Simulation summary

Task: estimate the r²SCAN result for tetragonal Sr2HfZn [#123].
Answer: density ρ 4.50 g/cm3, energy relative to competing phases 244 meV/atom, E_coh 2.74 eV atom⁻¹ and Fermi-level density of states 0.78 per eV per atom

Task: estimate the r2SCAN+rVV10 result for a (0001)-oriented surface of hexagonal Tl2S [#194].
Answer: E_vac − E_VBM 4.51 eV

Task: estimate the r2SCAN+U result for monoclinic LaMnHfO5 [#14].
Answer: magnetic moment per atom 0.00 μB per atom

Q: What does r²SCAN give for orthorhombic Zr3Co3GaSi2 [#62]?
A: The magnetic moment per atom is 0.00 μB per atom.

Task: estimate the the learned potential PET-MAD, at its own relaxed structure and not DFT's result for monoclinic Cu2RuTe3 [#8].
Answer: volume V after geometry optimisation with a machine-learned force field 20.75 Å³/atom, MLIP formation energy (MLIP-relaxed structures) -0.180 eV atom⁻¹ and MLIP energy above competing phases (MLIP-relaxed structures) 53 meV/atom

Q: What does G0W0 from r2SCAN, before the exciton give for triclinic Zn7Be5Si6O24 [#1]?
A: The calculated QP gap E_g (G₀W₀, no e–h interaction) is 7.07 eV.

Q: What does r²SCAN give for the (100) surface of Ag2TaSbO6 [Imm2]?
A: The surface energy is 1.12 J/m^2.

Q: What does r2SCAN+rVV10 give for monoclinic Y2NiSnSe6 [#14]?
A: The maximum on-site magnetic moment is 1.27 Bohr magnetons, the saturation magnetic polarisation J_s is 0.00 T and the energy by which FM order is favored over the best competing order is -19 meV per magnetic atom.